Formula	Theory	Remark	Result
gas-phase dissociative ionization e⁻ + Te(vinyl)Cl → TeCl + C2H3⁺ + 2 e⁻	r2SCAN-D4//ωB97X-D3(BJ)	not checked against measurements	thermodynamic energy threshold E_thr at 0 K 11.21 eV
the reaction SiHI2* → SiHI* + I* on Si-terminated TaSi2(10-12)	rev-vdW-DF2	this method missed its lab check; no saddle, as the path falls straight to the products	proposed-path barrier height above the adsorbed initial state 0.08 eV